Ni3CoO6 [R-3], (01-18) surface / r²SCAN / surface formation energy: 1.45 J m⁻²
Ge2LiNi4 [P42/mnm] / r²SCAN / magnetic moment: 0.00 μ_B/atom
S3TeZn4 [P-43m] / HSE06 / computed Eg: 2.31 eV
As2O2Sr2Zn3 [I4/mmm] / r2SCAN+rVV10 / E_form: -1.52 eV/atom
S6Sc5 [C2/m] / r²SCAN / elongation of the Wulff shape: 1 / particle flatness (Wulff model): 1 / percentage area of the main crystallographic form in the equilibrium habit: 67 % / mean surface energy of the equilibrium morphology: 0.616 J m⁻² / ΔEf (5 nm particle): -2.104 eV/atom / sphericity of the Wulff shape: 0.81
CaKSb [P4/nmm] / r²SCAN / density: 2.85 g/cm^3 / energy relative to competing phases: -65 meV/atom / energy of cohesion: 2.82 eV/atom
NaTl-type LiZn [Fd-3m] / r²SCAN / E_form: -0.21 eV/atom
Ho10SbTe11 [P-1], no spin / r2SCAN+rVV10 / density: 7.88 g/cm^3 / DOS at EF: 0.332 per eV per atom
Ge3P4 [P-43m] / r2SCAN+rVV10, averaged at 300 K / average effective mass of holes: 0.38 m_e
Al4Si [I4/m], (231) surface / r²SCAN / surface formation energy: 0.89 J m⁻²
HgO4Zn3 [Pmn21] / r²SCAN (remark: the crystal is unstable) / energy cost of O2 loss: 0.75 eV per molecule
Na2NiP2(110) [Cmcm] / the study of adsorption in HSE06 (starting from r2SCAN's structures) / CO adsorption energy (HSE06): -0.19 eV